Calculated properties

r²SCAN with semicore states run on amorphous InGaZnO4 generated with a cooling rate of 270 K/ps, In atom (bonded to 5 O at 2.05 to 2.20 Å), undefected host, quenched structure no. 1 (remark: such values missed their lab check, which had only other elements; a learned potential made the glass; the sign means little, as η is near 1) finished: ¹¹⁵In NQCC (C_Q) = 200 MHz